DFT results

When VS2 (R3m) (-3.6% uniaxial strain along [1-100]) is calculated with r2SCAN+D3(BJ), the density of states N(E) averaged over approximately E_F ± 0.2 eV is 0.194 states/eV per atom, the mean magnitude of the group velocity on the Fermi surface is 1.676 10⁵ m/s, the spin polarization P close to the Fermi level is -62.96 %, the largest single-site spin moment (m_max) is 0.927 μ_B, the E(ε) − E(0) is 12.16 meV/atom and the uniaxial normal stress (compression negative) is -6.223 GPa.
When Co2Fe3 (C2/m) is calculated with PBEsol+DMFT, the max. long-lived d moment (PM state) is 2.126 μ_B and the largest instantaneous d-shell magnetic moment is 2.531 μ_B.
When BaB2PbO6 (R-3) (+2% biaxial strain in the (10-10) plane) is calculated with MACE-MPA-0 (machine-learned potential), the volume is 14.6 A^3/atom.
We ran r2SCAN on CdGa2S4 (P-42m) and found that its ρ is 3.964 g cm⁻³, its mean nearest-neighbor separation is 2.330 Å, its a is 5.223 Å, its unit cell dimension c is 5.837 Å and its mean Ga-site bond distance (CN = 4) is 2.297 Å. When CdGa2S4 (defect chalcopyrite, I-4) is measured, the density is 4.03 g/cm³.